{"formula": "Si", "case": "Zn–O defect pair (Zn(Si)–Oᵢ), charge 0, C2v symmetry, atom: the defect's O, with 2 Si and 1 Zn as neighbours", "xc": "r2SCAN meta-GGA", "largest eigenvalue of the on-site force-constant matrix (all other atoms held fixed) [eV/Å²]": 26.9, "second-largest eigenvalue of the single-atom Hessian (all other atoms frozen) [eV/Å²]": 8.93, "on-site force constant along the softest direction (all other atoms fixed) [eV/Å²]": 2.94}
{"formula": "wurtzite AlN", "sg": "P63mc", "case": "O on N's site next to interstitial H, charge 0, Cs symmetry, atom: the defect's O, with 4 Al and 1 H as neighbours", "xc": "r2SCAN meta-GGA", "largest eigenvalue of the on-site force-constant matrix (all other atoms held fixed) [eV/Å²]": 17.7, "second-largest eigenvalue of the single-atom Hessian (all other atoms frozen) [eV/Å²]": 16.1, "on-site force constant along the softest direction (all other atoms fixed) [eV/Å²]": 8.59}
{"formula": "α-quartz SiO₂", "sg": "P3₂21, #154", "case": "C–Ge defect pair (C(O)–Ge(Si)), charge -2, C1 symmetry, atom: the defect's C, with 2 Si and 1 Ge as neighbours", "xc": "r2SCAN meta-GGA", "largest eigenvalue of the on-site force-constant matrix (all other atoms held fixed) [eV/Å²]": 45.0, "second-largest eigenvalue of the single-atom Hessian (all other atoms frozen) [eV/Å²]": 38.1, "on-site force constant along the softest direction (all other atoms fixed) [eV/Å²]": 6.05}
{"formula": "2H-MoS₂", "sg": "P6₃/mmc, #194", "case": "N–Ta defect pair (N(S)–Ta(Mo)), 2H polytype, at the measured lattice, charge 0, Cs symmetry, atom: the defect's N, with 2 Mo and 1 Ta as neighbours", "xc": "r2SCAN meta-GGA", "largest eigenvalue of the on-site force-constant matrix (all other atoms held fixed) [eV/Å²]": 18.5, "second-largest eigenvalue of the single-atom Hessian (all other atoms frozen) [eV/Å²]": 17.1, "on-site force constant along the softest direction (all other atoms fixed) [eV/Å²]": 14.0}
{"formula": "bixbyite In₂O₃", "sg": "Ia3̄, #206", "case": "H–O defect pair (Hᵢ–Oᵢ), charge +1, C1 symmetry, atom: the defect's H, with 1 O as neighbours", "xc": "r2SCAN meta-GGA", "largest eigenvalue of the on-site force-constant matrix (all other atoms held fixed) [eV/Å²]": 23.6, "second-largest eigenvalue of the single-atom Hessian (all other atoms frozen) [eV/Å²]": 6.81, "on-site force constant along the softest direction (all other atoms fixed) [eV/Å²]": 3.62, "harmonic zero-point energy difference (H minus D) [meV]": 86}
{"formula": "monoclinic ZrO₂", "case": "substitutional C on the O site, charge +3, at a 3-fold site of O, C1 symmetry, atom: the defect's C, with 2 O and 3 Zr as neighbours", "xc": "r2SCAN meta-GGA", "largest eigenvalue of the on-site force-constant matrix (all other atoms held fixed) [eV/Å²]": 31.4, "second-largest eigenvalue of the single-atom Hessian (all other atoms frozen) [eV/Å²]": 27.8, "on-site force constant along the softest direction (all other atoms fixed) [eV/Å²]": 9.41}
{"formula": "beta-Si3N4", "sg": "P63/m", "case": "C on N's site next to C on Si's site, charge +1, C1 symmetry, atom: the defect's C nearest to C, with 1 C, 1 N and 2 Si as neighbours", "xc": "r2SCAN meta-GGA", "remark": "the structure may be metastable in r2SCAN", "largest eigenvalue of the on-site force-constant matrix (all other atoms held fixed) [eV/Å²]": 29.7, "second-largest eigenvalue of the single-atom Hessian (all other atoms frozen) [eV/Å²]": 25.7, "on-site force constant along the softest direction (all other atoms fixed) [eV/Å²]": 8.89}
{"formula": "Ge", "case": "N–Sb defect pair (N(Ge)–Sb(Ge)), at the measured lattice, charge 0, C3v symmetry, atom: the defect's N, with 3 Ge as neighbours", "xc": "r2SCAN meta-GGA", "largest eigenvalue of the on-site force-constant matrix (all other atoms held fixed) [eV/Å²]": 15.2, "second-largest eigenvalue of the single-atom Hessian (all other atoms frozen) [eV/Å²]": 15.2, "on-site force constant along the softest direction (all other atoms fixed) [eV/Å²]": 2.55}
{"formula": "baddeleyite-type HfO₂", "case": "Ca–H defect pair (Ca(Hf)–Hᵢ), charge -1, C1 symmetry, atom: the defect's H, with 1 O, 1 Ca and 1 Hf as neighbours", "xc": "r2SCAN meta-GGA", "largest eigenvalue of the on-site force-constant matrix (all other atoms held fixed) [eV/Å²]": 34.9, "second-largest eigenvalue of the single-atom Hessian (all other atoms frozen) [eV/Å²]": 5.71, "on-site force constant along the softest direction (all other atoms fixed) [eV/Å²]": 2.14, "harmonic zero-point energy difference (H minus D) [meV]": 90}
{"formula": "HfZrO4", "sg": "Pc", "case": "interstitial H next to interstitial O, polar orthorhombic phase, Hf and Zr in alternate (001) planes, charge -1, at a 3-fold site of O, C1 symmetry, atom: the defect's H, with 1 O and 2 Zr as neighbours", "xc": "r2SCAN meta-GGA", "remark": "further local modes may be missing", "largest eigenvalue of the on-site force-constant matrix (all other atoms held fixed) [eV/Å²]": 37.4, "second-largest eigenvalue of the single-atom Hessian (all other atoms frozen) [eV/Å²]": 4.30, "on-site force constant along the softest direction (all other atoms fixed) [eV/Å²]": 2.87, "harmonic zero-point energy difference (H minus D) [meV]": 91}
{"formula": "HfSiO₄", "sg": "I4₁/amd, #141", "case": "N–P defect pair (N(O)–P(Si)), charge -2, Cs symmetry, atom: the defect's N, with 1 P, 2 Hf and 2 O as neighbours", "xc": "r2SCAN meta-GGA", "largest eigenvalue of the on-site force-constant matrix (all other atoms held fixed) [eV/Å²]": 52.8, "second-largest eigenvalue of the single-atom Hessian (all other atoms frozen) [eV/Å²]": 22.9, "on-site force constant along the softest direction (all other atoms fixed) [eV/Å²]": 5.65}
{"formula": "wurtzite ZnO", "sg": "P63mc", "case": "Cu on Zn's site next to interstitial H, charge +1, Cs symmetry, atom: the defect's H, with 1 O and 1 Cu as neighbours", "xc": "r2SCAN meta-GGA", "largest eigenvalue of the on-site force-constant matrix (all other atoms held fixed) [eV/Å²]": 44.0, "second-largest eigenvalue of the single-atom Hessian (all other atoms frozen) [eV/Å²]": 1.58, "on-site force constant along the softest direction (all other atoms fixed) [eV/Å²]": 1.48, "harmonic zero-point energy difference (H minus D) [meV]": 83}
{"formula": "GaN", "case": "Al–H defect pair (Al(Ga)–Hᵢ), charge +1, Cs symmetry, atom: the defect's Al, with 4 N and 1 H as neighbours", "xc": "r2SCAN meta-GGA", "largest eigenvalue of the on-site force-constant matrix (all other atoms held fixed) [eV/Å²]": 22.9, "second-largest eigenvalue of the single-atom Hessian (all other atoms frozen) [eV/Å²]": 22.6, "on-site force constant along the softest direction (all other atoms fixed) [eV/Å²]": 21.3}
{"formula": "4H-SiC", "case": "N–O defect pair (Nᵢ–Oᵢ), 4H polytype, charge -1, Cs symmetry, atom: the defect's O, with 1 C and 3 Si as neighbours", "xc": "r2SCAN meta-GGA", "largest eigenvalue of the on-site force-constant matrix (all other atoms held fixed) [eV/Å²]": 34.6, "second-largest eigenvalue of the single-atom Hessian (all other atoms frozen) [eV/Å²]": 22.8, "on-site force constant along the softest direction (all other atoms fixed) [eV/Å²]": 16.6}
{"formula": "ZnGaInO₄", "sg": "P2/m, #10", "case": "Si–O defect pair (Si(Ga)–Oᵢ), Ga and Zn ordered in rows, charge +1, C1 but nearly Cs symmetry, atom: the defect's O, with 1 O, 1 Si and 1 In as neighbours", "xc": "r2SCAN meta-GGA", "largest eigenvalue of the on-site force-constant matrix (all other atoms held fixed) [eV/Å²]": 33.2, "second-largest eigenvalue of the single-atom Hessian (all other atoms frozen) [eV/Å²]": 22.1, "on-site force constant along the softest direction (all other atoms fixed) [eV/Å²]": 4.93}
{"formula": "α-Al₂O₃", "sg": "R3̄c, #167", "case": "H–O defect pair (Hᵢ–Oᵢ), charge -1, C1 symmetry, atom: the defect's O, with 4 Al and 3 O as neighbours", "xc": "r2SCAN meta-GGA", "largest eigenvalue of the on-site force-constant matrix (all other atoms held fixed) [eV/Å²]": 39.1, "second-largest eigenvalue of the single-atom Hessian (all other atoms frozen) [eV/Å²]": 21.6, "on-site force constant along the softest direction (all other atoms fixed) [eV/Å²]": 17.9}